When a CoFe2(10-10) slab [P-3m1] (10.3 Å film) is calculated with r²SCAN, the surface energy is 2.9 J/m². When a LaPdSi(11-20) slab [P6_3/mmc] (8.4 Å film) is calculated with DFT-LDA (remark: doubtful: it includes the strain energy of another functional's geometry), the surface energy is 1.5 J/m². When the (10-10) surface of La2IrAg [R-3m] (12.1 Å film) is calculated with r²SCAN (remark: doubtful: the cells may differ in a second way, such as a distortion that only some of them made, so their differences needn't come from the stated change), the surface energy is 0.9 J/m². When the (010) surface of Ca2AlSi [Amm2] (6.6 Å film) is calculated with HSE (remark: doubtful: it includes the strain energy of another functional's geometry), the surface energy is 0.9 J/m². When an Au3LaSr(110) slab [Cmcm] (7.9 Å film) is calculated with HSE (remark: doubtful: it includes the strain energy of another functional's geometry), the surface energy is 0.8 J/m². When an ordered Cd0.6Zn0.4Te(010) slab [Cm] (6.7 Å film) is calculated with PET-OMAD-S (machine-learned potential), the surface energy is 0.3 J/m². We ran r²SCAN on a CdMg2Se5Zn2(100) slab [Imm2] (4.1 Å film) and found that its surface energy is 0.4 J/m². We ran GGA-PBEsol on the (100) surface of SrMgPdSi2 [I-4m2] (4.2 Å film) and found that its surface energy is 1.0 J/m².